Simulation summary

crystal  space group  case  theory  result  experimental value
BaMgVF6  Cccm, orthorhombic  -  r2SCAN+U  site magnetic moment (max.) 2.26 μ_B; volume magnetization μ_0M 0.00 T; FM stabilisation energy against the most favourable competing order -36 meV per magnetic atom  -
ZrMo2O6  P21/c, monoclinic  -  r²SCAN  volume per atom 11.3 Å³/atom  -
technetium mononitride  Im-3, cubic  -  r²SCAN  net magnetization 0.00 Bohr magnetons per atom  -
Hf2PNS  R-3m, rhombohedral  -  r2SCAN+rVV10  calculated E_gap 0.19 eV  -
KRu4O8  I4/m, tetragonal  double counting: following, bands: r2scan, kelvin: 600  r2SCAN+DMFT at 600 K, paramagnetic  DMFT gap in the paramagnetic phase 0.0 eV; largest long-lived local moment of the paramagnet along a single axis from dynamical mean-field theory 0.39 μ_B; largest instantaneous local magnetic moment along one axis from DMFT 1.55 μ_B  -
YReNSeF2  P-1, triclinic  -  r2SCAN+rVV10  calculated minimum direct band gap 1.35 eV  -
Hf4CoPd11  C2/m  (100) surface  r²SCAN  surface energy γ 1.96 J m-2  -
hexagonal nickel(II) telluride  -  -  the RPA on formation and cohesion (on r2SCAN's orbitals)  RPA-calculated E_form -0.19 eV/atom; RPA cohesive energy 3.42 eV/atom  formation enthalpy = -8.52 kcal/mol (NiAs type, 298 K), cohesive energy = 660 kJ/mol, or 3.42 eV per atom (heats of formation)
ZrTa2Ge3  P21/c, monoclinic  -  r²SCAN  formation energy -0.48 eV/atom  -
NaBaGeTaO6  F-43m, cubic  -  r²SCAN  calculated E_gap 4.13 eV  -
Sr3CaH6F2  Pm, monoclinic  -  r²SCAN  volume per atom 14.4 Å³/atom  -
HfNb2S  P4/nmm, tetragonal  -  r²SCAN  shear elastic modulus 46.5 GPa; E-modulus 118 GPa  -
K3TiMn2As3S  Cm, monoclinic  -  r2SCAN+rVV10  volume per atom 27.9 Å³/atom  -
BaN4  Fmmm, orthorhombic  -  r²SCAN  formation energy -0.40 eV/atom  -
Fe2Rh  P-3m1, trigonal  u: 6.2, double counting: fixed, bands: r2scan, kelvin: 600  r2SCAN+DMFT at 600 K with U = 6.2 eV and a fixed double counting  smaller of the magnetic-ion shares of the valence and conduction band edge states in DMFT, taken as 0 when no gap exists or a wide band sets it 0.00 %  -
GdCo  I41/amd  -  r²SCAN  density 8.35 g/cm3; energy above the lowest-energy combination of other phases 17 meV per atom; crystal binding energy relative to isolated atoms 4.44 eV/atom; electronic density of states at the Fermi level N(E_F) 0.70 per eV per atom  -